Within DFT-r2SCAN, Sc2Ni2In (Cmmm) is found to have an electrons per atom (filled shells, In 5p) of 2.5 and a band centre from the Fermi level (filled shells, In 5p) of -2.46 eV.